Computed values

Crystal & Case & Functional & Remark & Lowest segregation energy relative to an interstitial site in bulk CuAl2 (negative = favored) [eV] \\
\hline
interstitial N at the Σ5 (310)[001] symmetric tilt grain boundary in θ-CuAl2 & one solute atom per 0.91 nm² & RPBE & not checked against measurements & -0.17 \\